Computed values

According to r²SCAN, InBa2 (space group No. 62) has an E_form of the lowest-energy stoichiometric antisite pair of 0.94 eV.
At the r²SCAN level, MnRh6Zn5 (space group Cmmm) shows a magnetic moment per atom of 0.00 μ_B/atom.
According to r²SCAN, GaO (space group No. 61) has a bulk elastic modulus of 82 GPa.
According to the study of a defect (r2SCAN+rVV10, against HSE06's band edges), a substitutional nickel impurity at the silicon site in CdAg2SiSe3S (space group No. 8) has a defect formation energy (DFE) with E_F at the center of the band gap, under defect-favoring growth conditions of 1.24 eV.
According to r2SCAN+rVV10, HoAgSe2 (space group P212121) has a bulk elastic modulus of 61 GPa.
According to r2SCANh, CoAs2O6 (space group No. 162) has a formation energy of -1.39 eV/atom.
According to rev-vdW-DF2, Si24OSe47 (space group P1) has a magnetic moment per atom of 0.00 μ_B/atom.
At the r²SCAN level, the (110) face of CuNiTi (space group No. 129) (slab: large) shows an energy of hydrogen adsorption with the regularized-restored SCAN (r²SCAN) functional of -0.88 eV.
According to r²SCAN, Ta7Ba8O24 (space group No. 164) has a ρ of 8.29 g/cc, a decomposition energy ΔE_d (compound minus competing phases) of 13 meV per atom, a cohesive energy (E_coh) of 6.85 eV/atom and a density of states at the Fermi level of 0.11 per eV per atom.
At the r2SCAN+U level, cubic Y2O3 shows a ρ of 5.02 g/cc and a decomposition energy ΔE_d (compound minus competing phases) of -550 meV per atom. Experiment gives it a density of 5.01 g/cm³ (cubic, Mn2O3 type, X-ray cell dimensions).
According to r²SCAN, Hf5O2 (space group No. 15) has an atomic volume of 16.3 Å³/atom.
At the r²SCAN level, AuLaS2 (space group No. 57) shows a bulk elastic modulus of 53 GPa.
According to r²SCAN, the (231) face of Ir4Fe (space group No. 87) has an E_vac − E_F of 4.96 eV.
At the HSE06+D3 level, N8H32Te4Br23F (space group No. 99) shows an atomic volume of 17.3 Å³/atom.
At the r²SCAN level, GaBaF5 (space group No. 19) shows a ρ of 5.14 g/cc and a cohesive energy (E_coh) of 4.85 eV/atom.
According to DD-RSH-CAM with spin-orbit coupling, In3AlSb4 (space group P-43m) has a calculated energy by which the lowest direct gap exceeds the band gap with the DD-RSH-CAM functional of 0.00 eV.
According to r²SCAN, the (331) face of cubic Laves phase Pt2Ca has a γ_surf of 1.44 J/m2.
At the r2SCAN+DMFT at 600 K with a fixed double counting level, Co2TiGe (space group Fm-3m) (double counting: fixed, kelvin: 600) shows a percentage of magnetic-ion-derived states at the poorer edge of the DMFT gap E_g, reported as 0 if E_g is zero or set by a wide band of 0.00 %.
According to r²SCAN, the (100) surface of TaPd8 (space group I4/mmm) has a γ_surf of 1.94 J/m2.
According to r²SCAN, CuAl2-type Sn2Fe has a bulk elastic modulus of 82 GPa.
At the PBEsol level, ZnNi2Tb2 (space group No. 71) shows an atomic volume of 17.7 Å³/atom.
At the r²SCAN level, Hf2IrN2 (space group P-3m1) shows a bulk elastic modulus of 186 GPa.
At the HSE06 level, verbeekite (PdSe2) shows a formation energy of -0.38 eV/atom.
According to r²SCAN, Sc2NS (space group No. 194) has a ρ of 3.93 g/cc, a decomposition energy ΔE_d (compound minus competing phases) of 36 meV per atom, a cohesive energy (E_coh) of 6.07 eV/atom and a density of states at the Fermi level of 0.42 per eV per atom.
According to HSE06, SnPtO4 (space group No. 109) has a magnetic moment per atom of 0.00 μ_B/atom.
At the r²SCAN level, Sr2Ge2Bi (space group Cmmm) shows an atomic volume of 29.0 Å³/atom.
According to r²SCAN, the (110) surface of Co20Al3B6 (space group Fm-3m) has a γ_surf of 2.53 J/m2.
According to r²SCAN, the (01-15) surface of ErZr2Fe9 (space group R-3m) has a γ_surf of 2.31 J/m2.
According to r²SCAN, ZrCs2O3 (space group No. 63) has a clamped-ion permittivity ε_∞ computed with the r2SCAN functional of 3.33.
At the r2SCAN+rVV10 level, the (010) surface of Zn3O(SO4)2 (space group P21/m) shows a γ_surf of 0.72 J/m2.
According to HSE06 with spin-orbit coupling, Cd2SrSb2 (space group No. 164) has an offset of the lowest direct bandgap above the fundamental bandgap (HSE06 hybrid functional with spin–orbit interaction) of 0.05 eV and a HSE06 energy gap without minus with spin-orbit interaction of 0.25 eV.
At the r2SCAN+rVV10 level, LiSbSe2 (space group No. 15) shows an atomic volume of 23.5 Å³/atom.